First-principles data

Formula & Space group & Case & Functional & Valence band maximum below the vacuum level [eV] \\
\hline
RhPoAt & C2/m, no. 12 & 2D form, 1 monolayer & rVV10 & 4.8 \\